Interstitial Zn in zinc-blende InAs (F-43m) (charge +2) was studied in HSE06, where its interatomic separation r(Zn-As) for the 4 As atoms closest to Zn equals 2.61 Å, its k_stretch(Zn–As) for the 4 nearest As atoms equals 1.6 eV/Å², its interatomic separation r(Zn-In) for the 6 In atoms closest to Zn equals 3.17 Å and its k_stretch(Zn–In) for the 6 nearest In atoms equals 1.3 eV/Å².